compound  case  functional  remark  result
Sn at the coincidence interface of Mo(110) with Ta-terminated WC-type TaN(0001)  one solute atom per 1.05 nm², matched at 15:14 surface cells, rotated by 0.4°, TaN strained by 1.4% and -0.7%  RPBE  the same calculation in r2SCAN missed its lab check; an idealized interface, with no sites tried inside the TaN  Rice-Wang strengthening energy per solute atom (positive = strengthening, negative = embrittling), solute remaining on the TaN surface -1.54 eV
W substituting for Al at the coincidence interface of Al3Sc(111) with N-terminated wurtzite AlN(000-1)  one solute atom per 1.16 nm², matched at 4:13 surface cells, rotated by 13.9°, AlN strained by 3.2% and 3.2%  DFT (PBEsol)  the same calculation in r2SCAN missed its lab check; an idealized interface, with no sites tried inside the AlN; the conductor would break within itself first; the fracture surfaces are metastable  Rice-Wang strengthening energy per solute atom (positive = strengthening, negative = embrittling), solute remaining on the Al3Sc surface 0.78 eV
Ta_Al at the Σ3 (112)[1-10] STGB in CsCl-type IrAl  one solute atom per 0.88 nm²  DFT (r2SCAN)  not checked against measurements  Δ(2γ_int) per solute atom in the Rice-Wang model, solute at its most stable site on either fracture surface (negative = embrittling) -0.83 eV; change in the Griffith work of interfacial separation due to the solute (most stable site on either fracture surface) -0.15 J/m²; segregation energy at the free surface for the solute in its preferred site on either fracture surface, zero at a substitutional site in bulk IrAl (negative = segregates) -1.77 eV
C at the coincidence interface of Rh(111) with TiN(001)  one solute atom per 1.00 nm², matched at 16:11 surface cells, rotated by 4.3°, TiN strained by 2.4% and -0.8%  RPBE  the same calculation in r2SCAN missed its lab check; an idealized interface, with no sites tried inside the TiN  Rice-Wang ΔW_sep per solute, solute retained on the cleaved Rh surface (< 0 embrittling) 0.00 eV
Mg at the Σ11 (113)[1-10] STGB in bcc Mo  one solute atom per 0.99 nm²  RPBE  only its sign in r2SCAN was checked against measurements  Rice-Wang change in cleavage work per impurity atom (negative when embrittling), impurity left in place on cleavage -0.45 eV
Hf solute at the (11-22)[1-100] symmetrical tilt grain boundary in hcp Ru  one solute atom per 0.95 nm²  DFT (PBEsol)  only its sign in r2SCAN was checked against measurements  Δ(2γ_int) per solute atom in the Rice-Wang model, solute at its most stable site on either fracture surface (negative = embrittling) -0.74 eV
CuAl2 (θ phase) (211) twin boundary with Ge on Cu sites  one solute atom per 0.74 nm²  DFT (r2SCAN)  not checked against measurements  Δ(2γ_int) per solute atom in the Rice-Wang model, solute at its most stable site on either fracture surface (negative = embrittling) -1.36 eV; change in the Griffith work of interfacial separation due to the solute (most stable site on either fracture surface) -0.30 J/m²; segregation energy at the free surface for the solute in its preferred site on either fracture surface, zero at a substitutional site in bulk CuAl2 (negative = segregates) -1.55 eV
substitutional Ru on the Cu site at the coincidence-site interface of Al-terminated θ-CuAl2(001) and Ta-terminated WC-structured TaN(0001)  one solute atom per 1.08 nm², matched at 3:15 surface cells, rotated by 15°, TaN strained by 0.1% and -3.7%  DFT (PBEsol)  the same calculation in r2SCAN missed its lab check; an idealized interface, with no sites tried inside the TaN; the conductor would break within itself first; the fracture surfaces are metastable  Rice-Wang strengthening energy per solute atom (positive = strengthening, negative = embrittling), solute remaining on the CuAl2 surface -0.19 eV